DFT results

## monoclinic C₆Cr₂HfTa₃ (space group C2, No. 5), ↑↓↑↓ spin stacking of (001) planes
GGA-PBEsol results
D_calc: 11.83 g cm⁻³
nearest-neighbor distance averaged over all atoms: 2.155 Å

## rhombohedral Ag₃Au₃Sn₂ (space group R3m, No. 160)
GGA-PBEsol results
D_calc: 12.92 g cm⁻³
nearest-neighbor distance averaged over all atoms: 2.864 Å
a-axis lattice constant: 4.718 Å
lattice parameter c: 23.04 Å
average distance from the Au site to its first coordination shell: 3.034 Å

## cubic Co₄CrTi (space group F4̄3m, No. 216), ε_biax = -1.5% in the (001) plane
GGA-PBE results
D_calc: 7.781 g cm⁻³
nearest-neighbor distance averaged over all atoms: 2.437 Å
minimum first-shell coordination distance d_min of Cr: 2.714 Å
first-shell Cr bond distance (max.): 2.855 Å
ε_zz (z normal to the (001) plane): 1.202 %

## AgCrTe2 (space group R3m)
GGA-PBEsol results
D_calc: 6.899 g cm⁻³
nearest-neighbor distance averaged over all atoms: 2.695 Å
a-axis lattice constant: 4.037 Å
lattice parameter c: 21.24 Å
average distance from the Te site to its first coordination shell: 2.748 Å